Computed values

formula & space group & case & method & computed band gap [eV] & experiment \\
\hline
zinc-blende GaN & F-43m, cubic & (001)-plane biaxial strain: +1.6% & GW (G0W0 from PBE) & 2.70 & unstrained GaN (zincblende, F-43m): band gap = 3.3 eV (low temperature) \\
TiTaMoSi6 & P2 & - & DFT-r2SCAN & 0.00 & - \\
CuTlO2 & P4/mmm & at 12 GPa, started as P4/mmm & PW91 & 0.00 & - \\
CaSi2 & Fm-3m, cubic & - & DFT-PBE & 0.00 & CaSi2 (Cc type, tetragonal): band gap = 0 eV (a metal, no gap) \\
γ′-Fe4C & - & ε_[111] = +3%, uniaxial & DFT-PBE & 0.00 & - \\
ordered Hf0.8Zr0.2N & R-3m, rhombohedral & pressure: 10 GPa & PW91 & 0.00 & - \\
NiRb2F6 & Fm-3m, cubic & (001)-plane biaxial strain: +2% & DFT-HSE06 & 4.38 & - \\
ordered Ge2.5Si0.5N4 & Pm, monoclinic & (001)-plane biaxial strain: -2.4% & DFT-PBEsol & 2.62 & - \\
Zn6SSe3Te2 & P3m1, trigonal & pressure: 1.5 GPa & PW91 & 0.39 & - \\
TaBiTe4 & P-6m2, hexagonal & ε_[11-20] = -0.75%, uniaxial & optB88-vdW & 0.00 & - \\
Hf2TiO6 & Immm & - & DFT-PBEsol & 1.67 & - \\
Ti3Bi & P63/mmc & - & DFT (LDA) & 0.00 & Ti3Bi (phase not stated): band gap = 0 eV (a metal, no gap) \\
FeVP2S6 & C2, monoclinic & pressure: 4 GPa & rVV10 & 0.30 & - \\
GeSi5 & Imm2, orthorhombic & - & PBE0@PBE & 1.68 & - \\
Zn2SeTe & P3m1 & at 6 GPa & HSE06@PBE & 1.56 & ZnSe0.5Te0.5 (alloy, F-43m) at ambient pressure: band gap = 2.3 eV \\
Ga2CdSe4 & I-4, tetragonal & at the lattice parameters of CdGa2S4 & HSE06@PBE & 2.43 & unstrained Ga2CdSe4 (I-4): band gap = 2.43 eV (single crystal, photoelectric measurements) \\